DFT results

Compound & Functional & Calculated band gap [eV] \\
\hline
skutterudite EuOs₄Sb₁₂ & DFT (r2SCAN) & 0.0 \\